DFT results

Crystal; Space group; System; Method; Remark; Result
monoclinic ordered CdSe₀.₈₇₅Te₀.₁₂₅; Pm; -; r²SCAN; -; "calculated widest band gap in the vicinity of the Fermi level 1.041 eV; calculated HOMO-LUMO gap 1.041 eV"
SrPtO3; Cmcm; neutral H interstitial, 30-atom cell; HSE; -; "calculated widest band gap in the vicinity of the Fermi level 1.279 eV; calculated HOMO-LUMO gap 0.797 eV; total magnetization of the cell 1 Bohr magnetons; highest spin magnetic moment among all atomic sites 0.305 Bohr magnetons"
rhombohedral Na₃LuCl₆; R-3; neutral Lu(Na) center (site 1 of 2), 30-atom cell; r2SCAN50; doubtful: the moment doesn't fit the electron count, so bands are partly filled on this k-mesh; "calculated widest band gap in the vicinity of the Fermi level 7.563 eV; calculated HOMO-LUMO gap 0.000 eV; total magnetization of the cell 1.5 Bohr magnetons; highest spin magnetic moment among all atomic sites 0.688 Bohr magnetons"
cubic indium disilicate; Fd-3m; Pb(Si) center, 1 in 8; r2SCAN+rVV10; -; "calculated widest band gap in the vicinity of the Fermi level 2.184 eV; calculated HOMO-LUMO gap 2.184 eV"